Computed values

## reduced-density amorphous InGaZnO₄ (ρ = 4.75 g cm⁻³), O atom (bonded to 1 In, 1 Ga and 2 Zn; 3.48 Å from the defect) at an O vacancy (charge +2; the missing O was bonded to 2 Ga and 1 Zn; nearest metals Ga at 2.5 Å, Ga at 2.9 Å, Zn at 3.0 Å, Ga at 3.6 Å and In at 3.8 Å)
r2SCAN meta-GGA results
remark: such values missed their lab check; a learned potential made the glass
nuclear quadrupole coupling constant C_Q of ¹⁷O: 3.44 MHz
quadrupole asymmetry parameter η: 0.46